Simulation summary

| formula | symmetry | case | theory | result |
|---|---|---|---|---|
| H2MnFeO4 | Pmc21 | -1.5% uniaxial strain along [010], other dimensions held | r2SCAN meta-GGA | N(E) within ~0.4 eV of EF 0.226 states/eV per atom; spin polarisation in the vicinity of the Fermi level -100 %; largest single-site spin moment (m_max) 3.987 μ_B; energy relative to the unstrained structure 1.413 meV per atom; stress along the uniaxial loading direction (positive for tension) -2.767 GPa |
| ThCoSn4 | Cmcm | - | r2SCAN meta-GGA | N(E) within ~0.4 eV of EF 0.591 states/eV per atom |
| NbVN2 | Pmm2 | - | DFT (PBEsol) | N(E) within ~0.4 eV of EF 0.189 states/eV per atom |
| ZrTaCo6Al4 | Pmm2 | - | DFT (PBE) | N(E) within ~0.4 eV of EF 0.523 states/eV per atom; spin polarisation in the vicinity of the Fermi level 23.00 %; largest single-site spin moment (m_max) 0.610 μ_B |